First-principles data

With LAK, we obtain for Ta6NbSbN8O8 [P1, #1] (remark: doubtful) a hole mass (harmonic mean over directions) of 2.306 m_e.
With GGA-PBEsol, we obtain for Bi3SbS3Te3 [Cm] a hole mass (harmonic mean over directions) of 0.305 m_e, a shear modulus (Hill average) of 16.83 GPa and a Young's modulus (Hill average) of 41.44 GPa.
Calculations on NaAgAu2F8 [I422, #97] with GGA-PBEsol (remark: doubtful) yield a hole mass (harmonic mean over directions) of 6.083 m_e.
Calculations on YSc3In2N6 [C2/m, #12] with GGA-PBEsol yield a hole mass (harmonic mean over directions) of 0.502 m_e, a shear modulus (Hill average) of 120.2 GPa and a Young's modulus (Hill average) of 297.9 GPa.
With r2SCAN+rVV10, we obtain for WMo3Te3S2Se3 [Pm] a hole mass (harmonic mean over directions) of 1.123 m_e and an energy of mixing from WMo3S5Se3 and WMo3Te5Se3 in the Pm structure of 17.67 meV/atom.
Calculations on NaLiCoAlO4 [Cm] with PBE+U yield a hole mass (harmonic mean over directions) of 5.218 m_e.
With r²SCAN, we obtain for Cu2InGaW4O16 [C2, #5] a hole mass (harmonic mean over directions) of 2.266 m_e and an energy of mixing from CuInW2O8 and CuGaW2O8 in the C2/c structure of 7.742 meV/atom.
Calculations on Sn2GeZnO4 [Pm, #6] with optB88-vdW yield a hole mass (harmonic mean over directions) of 0.598 m_e.
With r2SCAN+rVV10, we obtain for Hf3ZrS5Se3 [Pm] a hole mass (harmonic mean over directions) of 0.316 m_e.
Calculations on Tl3AsSeS2 [Cm, #8] with r²SCAN yield a hole mass (harmonic mean over directions) of 0.687 m_e.
Calculations on HfZrBr4Cl4 [P2, #3] with PBE+D3(BJ) (remark: doubtful) yield a hole mass (harmonic mean over directions) of 1.614 m_e.
With GGA-PBE, we obtain for M'-LuTaO4 [P2/c] a hole mass (harmonic mean over directions) of 2.024 m_e.